Crystal & Space group & System & Method & net μ_spin per cell [Bohr magnetons] & max. atomic spin moment ms [Bohr magnetons] \\
\hline
triclinic PoI4 & P-1, triclinic & selenium substituting for iodine (2-fold site), 1 out of 24 & r2SCAN+D3(BJ) & 1 & 0.491 \\